{"compound": "InGaSe2", "space_group": "Cm", "system": "two-dimensional (2D) nanosheet, 1 monolayer", "method": "PBE+D3(BJ)", "average nearest-neighbor distance [Å]": 2.537, "separation of the outermost nuclei along the surface normal [Å]": 5.314, "lattice parameter a [Å]": 3.894, "b [Å]": 20.25}